formula & case & method & remark & result \\
\hline
(101) surface of α-cristobalite SiO$_{2}$ with a single-silanol density of 4.9 nm⁻² & etch step (*CH2)SiF(CH3)2 + HF(g) + H2O(g) → *CH3 + H2O(g) + SiF2(CH3)2(g) (HF breaking the last Si-C back bond, with H2O as the proton's relay), lateral cell size: 1.63 nm² & RPBE//r²SCAN+rVV10 & r2SCAN+rVV10 missed its lab check on barriers & intrinsic activation barrier (referenced to the adsorbed reactants) 2.26 eV; saddle-point energy relative to the separated-reactant asymptote 1.48 eV; backward activation energy E$_{a}$,b (adsorbed products as reference) 3.11 eV \\
H-passivated Ge(001)-(2×1) & reaction H* + H* → H2(g) (recombinative desorption) at neighbouring atoms of two dimers in one row (Ge-H and Si-H), 2.56 nm² simulation cell & HSE06-D3(BJ)//r²SCAN+rVV10 & r2SCAN+rVV10 missed its lab check on barriers & activation energy E$_{a}$ 2.01 eV; energy barrier of the reverse surface reaction, from adsorbed products 0.07 eV; overall energy barrier including desorption (largest rise from any state to a later one) 2.02 eV \\
β-Si$_{3}$N$_{4}$(0001) terminated with 6.0 NH$_{2}$ and 6.0 NH groups per nm² & reaction N-H* + Cu(dmap)2 → N-Cu(dmap)* + Hdmap (first ligand exchange; dmap = 1-dimethylamino-2-propoxo), 1.50 nm² simulation cell & r²SCAN+rVV10 & this method missed its lab check on barriers & transition-state energy relative to the adsorbed state 0.96 eV; ΔE$_{TS}$ with reactants at infinite separation as reference 0.03 eV; energy barrier of the reverse surface reaction, from adsorbed products 0.05 eV; overall energy barrier including desorption (largest rise from any state to a later one) 1.48 eV \\
H-covered Ge(111) & reaction GeCl2(g) + H* → GeHCl2* (insertion in a surface bond) at a surface Ge atom, 1.25 nm² cell & r²SCAN+rVV10 & not checked against measurements & transition-state energy relative to the adsorbed state 1.01 eV; ΔE$_{TS}$ with reactants at infinite separation as reference 0.49 eV; energy barrier of the reverse step 1.64 eV; overall activation energy, largest rise from any state to a later one 1.01 eV \\
4H-SiC(0001) with one OH group on each top-layer Si & reaction O-H* + AlMe3 → O-AlMe2* + CH4 (first ligand exchange), computational cell spanning 0.98 nm^2 & HSE06-D3(BJ)//r²SCAN+rVV10 & r2SCAN+rVV10 missed its lab check on barriers; a lower path may exist; on the hexagonally stacked one of this polytype's two terraces & transition-state energy above the adsorbed reactants 0.55 eV; saddle-point energy relative to the reactant asymptote -0.26 eV; reverse energy barrier from the product state before desorption 2.28 eV; overall energy barrier including desorption (largest rise from any state to a subsequent one) 0.55 eV \\
H/Si(100)-(2×1) with H-Si-Si-H dimers & etch step (*Si)2(*SiH)Si• + HBr(g) → (*Si)2(*SiH)SiBr + H(g) (the dangling bond taking Br from HBr), lateral cell size: 1.18 nm² & HSE06-D3(BJ)//r²SCAN+rVV10 with a CCSD(T) cluster correction & this method missed its lab check on barriers; semilocal DFT tends to lower or remove radicals' barriers & intrinsic activation barrier (referenced to the adsorbed reactants) 0.61 eV; saddle-point energy relative to the separated-reactant asymptote 0.50 eV; backward activation energy E$_{a}$,b (adsorbed products as reference) 0.24 eV; overall energy barrier (largest increase from any state to a subsequent one, including desorption) 0.61 eV \\
LiF (100) & ligand transfer F* + ZrCl4 → Cl* + ZrFCl3, which hands Cl to a top Li atom (originally bonded to 5 F), in-plane supercell area: 1.18 nm2 & RPBE//r²SCAN+rVV10 & r2SCAN+rVV10 missed its lab check on barriers; no saddle was found & ΔE‡ relative to the adsorbed state 0.17 eV \\
amorphous HfO$_{2}$ with an areal OH density of 6.7 groups/nm² & reaction O-H* + TaCl5 → O-TaCl4* + HCl (first ligand exchange), 1.19 nm² simulation cell & rev-vdW-DF2//r²SCAN+rVV10 & r2SCAN+rVV10 missed its lab check on barriers; a higher saddle may lie on the way; one patch of a glass that a learned potential made; the saddle covers only a later part of the step; the saddle may be that of another motion & activation energy from an intermediate 0.52 eV; ΔE$_{TS}$ with reactants at infinite separation as reference -1.51 eV; overall energy barrier including desorption (largest rise from any state to a later one) 0.52 eV \\